Simulation summary

| formula | space group | case | theory | electron work function [eV] |
|---|---|---|---|---|
| SrCoSi | P4/nmm | (100) surface, 3.9 Å film | r2SCAN | 3.89 |